First-principles data

LiCdIn2 (P4/mmm), (101) surface | r2SCAN | γ_surf 0.54 J/m2
KLaW2O8 (I-4), (112) surface | r2SCAN | γ_surf 0.53 J/m2
Ag₄AsPS₆(010) surface (Cm) | r2SCAN | γ_surf 0.19 J/m2
Nb6IrSi (Pmna), (101) surface | r2SCAN | γ_surf 2.47 J/m2
Ta₃Ge(021) surface (Cmcm) | r2SCAN | γ_surf 2.59 J/m2
vanadium antimonate(101) surface (I4₁/amd) | r2SCAN+rVV10 | γ_surf 0.22 J/m2
BaMg₂BiSb(011) surface (Pnma) | r2SCAN | γ_surf 0.56 J/m2
MnTi₂O₆(310) surface (Pnnm) | r2SCAN | γ_surf 0.85 J/m2
Cs4BeBiSb (R3m), (0001) surface | r2SCAN+rVV10 | γ_surf 0.16 J/m2
YPtSi₃(100) surface (I4mm) | r2SCAN | γ_surf 1.01 J/m2
rutile-type silicon dioxide(310) surface | r2SCAN | γ_surf 1.66 J/m2 [lab value: SiO2 (amorphous): mean surface energy 0.27 J/m² (surface enthalpy)]
Ni2Al2O7 (C2/m), (201) surface, no spin | r2SCAN | γ_surf 1.14 J/m2
V2Mo3H (I-4m2), (001) surface | PBEsol | γ_surf 2.95 J/m2
CdZnO₂(11-20) surface (P3m1) | r2SCAN | γ_surf 0.89 J/m2
LiZr4S7 (R3m), (0001) surface | r2SCAN+rVV10 | γ_surf 0.17 J/m2
Ba₃LaAgMn₂O₉(11-20) surface (P321) | r2SCAN | γ_surf 0.83 J/m2
Cs₂LuGaO₄(001) surface (P1) | r2SCAN (remark: may be polar) | γ_surf 0.69 J/m2
barium zinc oxide(021) surface (Pbca) | r2SCAN+rVV10 | γ_surf 0.80 J/m2
Tl3InSb2Te2Se4 (P-3m1), (01-13) surface | r2SCAN | γ_surf 0.21 J/m2
SnGe3O8 (Immm), (010) surface | r2SCAN | γ_surf 1.13 J/m2
CoNiPt(2-1-11) surface (P3₁12) | r2SCAN | γ_surf 1.91 J/m2
NiPtPb₂(10-10) surface (P-3m1), no spin | r2SCAN | γ_surf 0.83 J/m2
TiTaO₄(011) surface (P2₁/c) | r2SCAN | γ_surf 0.85 J/m2
Y₃Zn₂Al₂Ge₄As(01-18) surface (R3m) | r2SCAN | γ_surf 0.73 J/m2
Cs₂CdTiMo₄O₁₆(2-10) surface (P-1) | r2SCAN | γ_surf 0.42 J/m2
AgScSe₂(311) surface (Fd-3m) | r2SCAN (remark: perhaps lowered by a distortion) | γ_surf 0.50 J/m2
RuAl₃(213) surface (I4/mmm) | r2SCAN | γ_surf 1.22 J/m2
CrN2 (P63/mmc), (10-11) surface, no spin | r2SCAN (remark: may be polar) | γ_surf 2.79 J/m2
Pt₂TiO₆(30-32) surface (P321) | r2SCAN+U | γ_surf 1.69 J/m2
GeTa₈TeO₂₅(121) surface (I-4) | r2SCAN (remark: may be polar) | γ_surf 1.21 J/m2
Ca₃Ti₄N₇(311) surface (C2/m) | r2SCAN | γ_surf 1.01 J/m2
Pb4Bi3 (P63/m), (21-31) surface | r2SCAN+rVV10 | γ_surf 0.43 J/m2